{"formula": "baddeleyite-type hafnia", "case": "Sn_{Hf}–Si_{Hf} complex, charge +1, spin 1/2, about C1 symmetry, nucleus: Hf with 7 O at 2.02 to 2.28 Å, 2.15 Å from the atom with the most spin", "xc": "DD-PBE0 on HSE06 geometries", "remark": "the isotropic part lacks core polarization", "isotropic ¹⁷⁷Hf hyperfine coupling a [MHz]": -11.8, "axial ¹⁷⁷Hf hyperfine coupling b (A∥ = a + 2b) [MHz]": 1.09}